Q: What does PBEsol give for the P42/nmc tetragonal modification of ZrO2 (clamped to the polar phase's (011) plane at +1% biaxial strain, in its own lowest orientation) (remark: the same calculation in r2SCAN+rVV10 missed its lab check; functionals disagree widely)?
A: The one third of the trace of the static dielectric tensor at fixed strain is 86.5, the static permittivity normal to the film at fixed strain, with its fourfold axis in the film's plane is 66.0, the minimum principal static dielectric constant (clamped, constant strain) is 18.6, the intermediate principal static dielectric constant at constant strain is 66.0 and the maximum principal static dielectric constant, strain-clamped is 174.9.

Task: estimate the PBEsol result for monoclinic P21/c ZrO2 with 6.25% cation-site Ba doping and 3.12% of O sites vacant for charge compensation (clamped to the polar phase's (001) plane at +2% biaxial strain, in its own lowest orientation, one quasi-random Zr30Ba2O62 cell) (remark: not checked against measurements).
Answer: one third of the trace of the static dielectric tensor at fixed strain 21.0, static out-of-plane κ at fixed strain, long and twofold axes in the film plane 23.2, one third of the trace of the optical dielectric tensor 5.22, minimum principal static dielectric constant (clamped, constant strain) 17.9, intermediate principal static dielectric constant at constant strain 21.6 and maximum principal static dielectric constant, strain-clamped 23.3

Task: estimate the HSE06 result for tetragonal (P42/nmc) HfO2 with Ca on 3.12% of the cation sites and Nb on 6.25% of the cation sites (stress-free, one quasi-random Hf29Nb2CaO64 cell) (remark: the same calculation in r2SCAN+rVV10 missed its lab check; the tetragonal cell is distorted, and is tetragonal only on average).
Answer: one third of the trace of the static dielectric tensor at fixed strain 28.8, minimum principal static dielectric constant (clamped, constant strain) 21.6, intermediate principal static dielectric constant at constant strain 31.1 and maximum principal static dielectric constant, strain-clamped 33.8

Q: What does HSE06 give for the tetragonal (P42/nmc) phase of HfO2 doped with La on 6.25% of cation sites, with 1.56% of the O sites vacant for charge compensation (stress-free, one quasi-random Hf30La2O63 cell) (remark: the same calculation in r2SCAN+rVV10 missed its lab check; the tetragonal cell is distorted, and is tetragonal only on average)?
A: The one third of the trace of the static dielectric tensor at fixed strain is 34.4, the minimum principal static dielectric constant (clamped, constant strain) is 25.2, the intermediate principal static dielectric constant at constant strain is 30.1 and the maximum principal static dielectric constant, strain-clamped is 47.8.

Task: estimate the LDA result for an anatase TiO2 supercell of 8 formula units with 1 Gd and 1 Ta substituting for Ti (lowest arrangement found, stress-free, space group P1, the ideal anatase cell's axes a ≤ b, single domain at 0 K and fixed strain) (remark: the same calculation in r2SCAN+rVV10 missed its lab check; the cell is polar, so this may be a frozen ferroelectric's response).
Answer: average static dielectric constant 53.0, ε_s along a 45.5, ε_b(0) 91.3 and static permittivity ε_c 22.1

Task: estimate the PBEsol result for perovskite-phase SrHfO3 with 2 scandium substituted for hafnium and 1 oxygen vacancy for every 8 formula units (lowest arrangement found, stress-free, space group Pm, pseudocubic axes a ≤ b ≤ c, single domain at 0 K and fixed strain) (remark: the same calculation in r2SCAN+rVV10 missed its lab check).
Answer: average static dielectric constant 27.1, ε_s along a 29.1, ε_b(0) 26.3 and static permittivity ε_c 26.0

Q: What does LDA give for polar orthorhombic (Pca21) HfO2 with Ca on 3.12% of the cation sites and compensating vacancies on 1.56% of the O sites ((001) film at -3% biaxial strain, one quasi-random Hf31CaO63 cell) (remark: not checked against measurements)?
A: The one third of the trace of the static dielectric tensor at fixed strain is 19.6, the static dielectric constant perpendicular to the film plane at constant strain is 21.1, the one third of the trace of the optical dielectric tensor is 5.13, the clamped static relative permittivity along a (long axis) is 17.3, the static dielectric constant along b at fixed strain is 20.3 and the low-frequency dielectric constant along [001], the polar axis, at constant strain is 21.1.

Q: What does LDA give for HfO2:Si (Pca2₁, Si on 6.25% of cation sites) ((111) film at -2% biaxial strain, one quasi-random Hf30Si2O64 cell) (remark: not checked against measurements)?
A: The one third of the trace of the static dielectric tensor at fixed strain is 23.0, the static dielectric constant perpendicular to the film plane at constant strain is 24.9, the one third of the trace of the optical dielectric tensor is 5.07, the clamped static relative permittivity along a (long axis) is 18.1, the static dielectric constant along b at fixed strain is 24.1 and the low-frequency dielectric constant along [001], the polar axis, at constant strain is 26.7.

Q: What does LDA give for a perovskite cell of 8 SrTiO3 units with 4 of its strontium atoms replaced by barium (one quasi-random cell, stress-free, space group Cc, pseudocubic axes a ≤ b ≤ c, single domain at 0 K and fixed strain) (remark: the same calculation in r2SCAN+rVV10 missed its lab check; functionals disagree over twofold along one direction; the cell is polar, so this may be a frozen ferroelectric's response; omits the quantum motion that keeps real SrTiO3 non-polar)?
A: The average static dielectric constant is 299, the ε_s along a is 358, the ε_b(0) is 358 and the static permittivity ε_c is 181.

Task: estimate the PBEsol result for rutile-type TiO2 ((001) film strained 25% of the way to the lattice of MoO2, space group I212121, the ideal rutile cell's axes a ≤ b, single domain at 0 K and fixed strain) (remark: the same calculation in r2SCAN+rVV10 missed its lab check; its symmetry isn't settled; undoped rutile TiO2 comes out much too soft).
Answer: average static dielectric constant 256, out-of-plane static dielectric constant 443, ε_s along a 163, ε_b(0) 163 and static permittivity ε_c 443

Q: What does r²SCAN+rVV10 give for the tetragonal (P42/nmc) phase of HfO2 doped with Mg on 6.25% of cation sites, with 3.12% of the O sites vacant for charge compensation (clamped to the polar phase's (001) plane at +2% biaxial strain, in its own lowest orientation, one quasi-random Hf30Mg2O62 cell) (remark: this method missed its lab check; the tetragonal cell is distorted, and is tetragonal only on average; linear only in small fields)?
A: The one third of the trace of the static dielectric tensor at fixed strain is 37.8, the static permittivity normal to the film at fixed strain, with its fourfold axis in the film's plane is 41.2, the minimum principal static dielectric constant (clamped, constant strain) is 19.3, the intermediate principal static dielectric constant at constant strain is 40.0 and the maximum principal static dielectric constant, strain-clamped is 53.9.

Q: What does PBEsol give for t-phase ZrO2 (space group P42/nmc) with 12.5 cation% Ti (clamped to the polar phase's (001) plane at +2% biaxial strain, in its own lowest orientation, one quasi-random Zr28Ti4O64 cell) (remark: the same calculation in r2SCAN+rVV10 missed its lab check; the tetragonal cell is distorted, and is tetragonal only on average)?
A: The one third of the trace of the static dielectric tensor at fixed strain is 39.3, the static permittivity normal to the film at fixed strain, with its fourfold axis in the film's plane is 45.0, the minimum principal static dielectric constant (clamped, constant strain) is 20.2, the intermediate principal static dielectric constant at constant strain is 42.5 and the maximum principal static dielectric constant, strain-clamped is 55.1.

Q: What does r²SCAN+rVV10 with PBEsol's Born charges and ε∞ give for a perovskite cell of 4 SrTiO3 units with 1 of its strontium atoms replaced by barium ((001) film at +1% biaxial strain, space group Pmm2, pseudocubic axes a ≤ b, single domain at 0 K and fixed strain) (remark: this method missed its lab check; for one orientation of the dopants; the cell is polar, so this may be a frozen ferroelectric's response; omits the quantum motion that keeps real SrTiO3 non-polar)?
A: The average static dielectric constant is 124, the out-of-plane static dielectric constant is 220, the ε_s along a is 76.6, the ε_b(0) is 76.6 and the static permittivity ε_c is 220.

Task: estimate the r²SCAN+rVV10 result for tetragonal (P42/nmc) HfO2 with Gd on 6.25% of the cation sites and compensating vacancies on 1.56% of the O sites (clamped to the polar phase's (001) plane at +3% biaxial strain, in its own lowest orientation, one quasi-random Hf30Gd2O63 cell) (remark: this method missed its lab check; the tetragonal cell is distorted, and is tetragonal only on average).
Answer: one third of the trace of the static dielectric tensor at fixed strain 26.6, static permittivity normal to the film at fixed strain, with its fourfold axis in the film's plane 26.9, minimum principal static dielectric constant (clamped, constant strain) 17.4, intermediate principal static dielectric constant at constant strain 26.6 and maximum principal static dielectric constant, strain-clamped 35.8

Q: What does LDA give for the RP-type layered perovskite Sr5Ti4O13 ((001) film at +1% biaxial strain, space group Cmc21, the ideal Ruddlesden-Popper cell's axes a ≤ b, single domain at 0 K and fixed strain) (remark: the same calculation in r2SCAN+rVV10 missed its lab check; functionals disagree on how polar it is; the cell is polar, so this may be a frozen ferroelectric's response; its symmetry isn't settled)?
A: The average static dielectric constant is 259, the out-of-plane static dielectric constant is 40.2, the ε_s along a is 368, the ε_b(0) is 368 and the static permittivity ε_c is 40.2.

Q: What does LDA give for TiO2 (anatase, 8 f.u.) with Gd on 1 of the Ti sites and 1 H in interstitial positions (lowest arrangement found, stress-free, space group P1, the ideal anatase cell's axes a ≤ b, single domain at 0 K and fixed strain) (remark: the same calculation in r2SCAN+rVV10 missed its lab check; the cell is polar, so this may be a frozen ferroelectric's response)?
A: The average static dielectric constant is 31.8, the ε_s along a is 32.1, the ε_b(0) is 39.9 and the static permittivity ε_c is 23.5.